diamond-cubic Ge (space group Fd-3m), interstitial H, at the measured lattice, charge 0, spin 1/2, about D3d symmetry, nucleus: Ge with 4 Ge at 2.44 to 2.45 Å, 7.66 Å from the atom with the most spin, mean of 6 alike; PBEsol on HSE06 geometries (remark: this charge is never the stable one; probably depends on the cell's size; the isotropic part lacks core polarization); a_iso(⁷³Ge) -9.23 MHz; anisotropic ⁷³Ge hyperfine coupling constant b (A∥ = a + 2b) -0.02 MHz